hydroxylated α-Al2O3(0001), with 15.3 bridging OH per nm², C atom (in a molecule with no bond to the surface; bonded to 3 H and C; one of 3 alike) of intact adsorbed (3-aminopropyl)triethoxysilane, coverage 0.73 per nm² by HSE06 ΔSCF on r2SCAN+rVV10 geometries (remark: its lab check passed, but had no case like this) => C 1s binding energy (referenced to the vacuum level of the adsorbate-free surface, calibrated to one measured line) 290.09 eV
α-cristobalite SiO2(101) containing 4.9 Si–H bonds per nm², C atom (in C5H9O2; bonded to 3 H and C; one of 2 alike) of reacted acetylacetone (enol) (turned into C5H9O2 (with H from the slab, on Si)), surface coverage 0.61 nm⁻² by HSE06 ΔSCF on r2SCAN+rVV10 geometries (remark: its lab check passed, but had no case like this; other products may be lower) => C 1s binding energy (referenced to the vacuum level of the adsorbate-free surface, calibrated to one measured line) 290.03 eV
hydroxylated monoclinic HfO2(001), with 7.6 bridging OH per nm², C atom (in C8H26N4Zr; bonded to 3 H and N; one of 8 alike) of reacted Zr(NMe2)4 (turned into C8H26N4Zr (with H2 from the slab, on O)), coverage 0.95 per nm² by PBEsol ΔSCF on r2SCAN+rVV10 geometries (remark: its lab check passed, but had no case like this; other products may be lower) => C 1s binding energy (referenced to the vacuum level of the adsorbate-free surface, calibrated to one measured line) 291.17 eV